Simulation summary

| Compound | Space group | System | Theory | Remark | Result |
|---|---|---|---|---|---|
| Si-I | - | V_Si-Te_Si, most stable configuration of each charge state | hybrid DFT (HSE06) | - | relaxation volume in charge state +1 with the Fermi level at the valence band maximum -5.2 Å^3; relaxation volume of the defect with charge +1, electron chemical potential at the CBM -8.1 Å^3; lowest (most negative or least positive) strain derivative of the formation energy among defect orientations, (001) biaxial tension, charge state +1, Fermi level at the valence band maximum -17 meV/%; biaxial strain coefficient of the defect formation energy ((001) plane, tensile positive), highest value over all orientations, charge state +1, Fermi energy at the valence-band edge 155 meV/%; strain sensitivity of the defect formation energy under [110] uniaxial tensile stress, signed minimum over orientations (q = +1, Fermi level at VBM) -26 meV/%; strain coefficient of the formation energy (tension positive) for uniaxial loading along [110] with free lateral relaxation, most positive over orientations, charge +1, Fermi level at E_V 171 meV/% |
| Si,Ce-codoped polar orthorhombic HfO2 (Pca2₁) with 3.12% Si and 3.12% Ce on the cation sites | - | cell and ions relaxed to zero stress, single Hf30SiCeO64 SQS cell | hybrid DFT (HSE06) | not checked against measurements | calculated VBM–CBM gap (counting any defect levels) 4.12 eV |
| amorphous In-Ga oxide (In:Ga = 1:2) | - | Ga atom (bonded to 4 O; 3.09 Å from the defect) at an O vacancy (charge +2; the missing O was bonded to 1 In and 2 Ga; nearest metals Ga at 2.0 Å, Ga at 2.3 Å, In at 2.5 Å, Ga at 2.9 Å and Ga at 3.1 Å) | DFT (r2SCAN) | such values missed their lab check; a learned potential made the glass | gallium-71 quadrupolar coupling C_Q -15.5 MHz; quadrupolar asymmetry 0.50 |
| CH2CH(CH)O(ads) on Ir(100) | - | - | rev-vdW-DF2 | this method missed its lab check | E_form (ref. CH4(g), H2O(g), H2(g)) 2.36 eV |
| ZB InP | - | point defect Os_In, M_tot = 0 μ_B at q = +1, M_tot = 1 μ_B at q = 0 | DD-r2SCAN | - | donor level (+/0) above E_v 1.03 eV; donor level (+/0) below E_c 0.45 eV |
| amorphous In-Ga-Zn-O (In:Ga:Zn = 3:1:1) | - | O atom (bonded to 3 In and 1 Zn; 2.71 Å from the defect) at an O vacancy holding one H (charge -1; as H on metal; the missing O was bonded to 2 In, 1 Ga and 1 Zn; nearest metals Zn at 2.0 Å, Ga at 2.1 Å, In at 2.3 Å, In at 2.5 Å and In at 3.2 Å) | HSE06 on r2SCAN geometries | such values missed their lab check; a learned potential made the glass; it may ionize in a larger cell; metals trap two of the electrons, and in HSE06 such forms are almost never as stable as charge +1 | ¹⁷O quadrupole coupling C_Q (eQV_zz/h) 3.16 MHz |
| reaction Rh(EtCp)(chd)* → Rh(cyclo[C(CHCH3)CHCHCHCH])(chd)* + H* on Rh(100) | - | chd: 1,3-cyclohexadiene | r2SCAN+rVV10//rev-vdW-DF2 | this method puts whole depositions too far uphill; a bond is so stretched that an adsorbate may be little more than its pieces; an adsorbate's ring lies on the surface, and has nearly left its metal | reaction energy at infinite separation of the adsorbed species -3.58 eV |
| 4H-SiC | No. 186 | N_i-Ti_Si, 4H polytype, charge +2, spin 1/2, on the quasi-cubic site of Si, about Cs symmetry, nucleus: Ti with 5 C at 1.96 to 2.79 Å, 1 N at 2.15 Å and 2 Si at 2.64 Å, part of the defect, 2.15 Å from the atom with the most spin | r2SCAN on HSE06 geometries | not checked against measurements | e²qQ/h of ⁴⁷Ti 56.2 MHz |